Calculated properties

PBEsol gives cubic MgLu2In [Fm-3m, #225] a calculated bandgap energy of 0.00 eV.

PBEsol gives tetragonal ordered Sc0.8In0.2N [I4/mmm, #139] (under biaxial strain of +1.5% in the (001) plane) a calculated bandgap energy of 0.21 eV.

PBE gives trigonal titanium dioxide [P3221, #154] a calculated bandgap energy of 3.36 eV. In experiments on TiO2 (TiO2(B)), the band gap is 3.0 eV (n-type).

HSE06@PBE predicts that α-alumina (under biaxial strain of -2.4% in the (0001) plane) has a calculated bandgap energy of 8.17 eV. In experiments on unstrained Al2O3 (α, R-3c), the band gap is 8.7 eV (single crystal).

GLLB-SC gives SrMgSe2 [R-3m] (+0.75% biaxial strain in the (0001) plane) a calculated bandgap energy of 4.26 eV.

rev-vdW-DF2 gives orthorhombic Tl2NCl [Pmn21, #31] a calculated bandgap energy of 0.58 eV.

PBEsol predicts that β-manganese dioxide ((001)-plane biaxial strain: -1.5%, cell clamped out of plane) has a calculated bandgap energy of 0.00 eV. Experimentally, unstrained MnO2 (pyrolusite, P42/mnm) has a band gap of 0.25 eV.

GW (G0W0 from PBE) predicts that cubic VCoSi [F-43m, #216] (ε_[001] = +2%, uniaxial) has a calculated bandgap energy of 0.81 eV.